Computed values

Formula & Space group & Case & Theory & Remark & Result \\
\hline
amorphous InGaO_x (In/Ga = 1/2) & - & O atom (bonded to 1 In and 3 Ga; 3.97 Å from the defect) at interstitial H (charge +1; as a hydroxyl; nearest metals Ga at 2.3 Å, Ga at 2.4 Å, In at 2.5 Å, Ga at 3.0 Å and In at 3.0 Å) & r2SCAN & not checked against measurements; a learned potential made the glass; without the cell's charged background, about 0.2 eV higher per unit of positive charge; with the core hole its sign may differ & initial-state O 1s core-level binding energy shift relative to the O average in the defect-free film 0.17 eV; O 1s BE shift (initial state only, same atom, defective minus pristine) 0.11 eV \\
W$_{2}$N & I4$_{1}$/amd & unsupported nanowire of diameter 0.57 nm with its axis along [100], made, 9 atoms per repeat, as W6N3 & r2SCAN & not checked against measurements; partly reconstructed from the ideal cut; magnetic here, unlike the bulk, perhaps spuriously & energy per atom relative to the bulk crystal at 0 K 1.308 eV/atom; excess energy per unit nominal surface area at 0 K 2.46 J/m2 \\